First-principles data

DyZnGa (P6_3/mmc, hexagonal); DFT-PBEsol; f → unoccupied band transition energy within Hubbard-I 4.0 eV